First-principles data

According to HSE06, Ti(SeO3)2 [Pa-3] has a computed lowest direct bandgap of 4.28 eV, a crystallographic density D$_x$ of 3.68 g/cm3 and an E$_{hull}$ (compound itself excluded from the hull) of -73 meV per atom.

At the HSE06 level, NbTiInN$_4$ [#46] shows a computed lowest direct bandgap of 1.97 eV.